Computed values

Fd-3m Ti2C (111) deposited on Fm-3m CaF2 (111) was studied in r2SCAN+rVV10, where its shortest nearest-neighbor distance across the interface equals 2.11 angstrom and its dipole potential step across the interface equals 3.09 eV.